[r2SCAN+rVV10] hexagonal zinc metatitanate, titanium-site molybdenum, 1 of 8 replaced: substitution energy = 4.93 eV
[HSE06] Ti₂Nb₃N₅(001) surface (No. 12), 9.7 Å thick film: work function Φ = 3.10 eV
[TM] CaGaAl2 (Pnma), (001) surface, 5.6 Å film (remark: doubtful: it includes the strain energy of another functional's geometry): specific surface energy = 1.05 J/m²
[PBEsol] VFe₄Al₃ (No. 123), neutral aluminum vacancy defect (site 1 of 2), 32-atom supercell, referenced to the pure elements: ΔEf = 3.47 eV
[r2SCAN] Sc₆SiTe₅ (No. 12): average DOS within approximately ±0.4 eV of the Fermi level = 0.518 states/eV per atom
[rVV10] ruthenium diselenide (No. 12), two-dimensional crystal, 2 monolayers: cleavage energy Ecl = 0.53 J/m²
[WC] UW₃N₈ (No. 221): theoretical Eg = 0.00 eV
[HSE06] CaCu₂GeS₄(100) surface (No. 121), 14.5 Å thick film: theoretical Eg = 2.32 eV